DFT results

PBE+U run on K₂Cr₂B₂O₇ (P1) finished: atomic volume = 15.2 Å^3/atom
GGA-PBEsol run on Na2TlInBr4 (Imma) finished: atomic volume = 30.5 Å^3/atom